r2SCAN run on cubic molybdenum in Im-3m, No. 229, interstitial C paired with Si substituting for Mo, 108-site supercell, 1.82 Å apart, sharing no host neighbours, C beside 5 Mo (remark: not checked against measurements; the interaction reaches far, so further shells and periodic images may matter) finished: pair binding energy (positive when binding is favorable) = 0.668 eV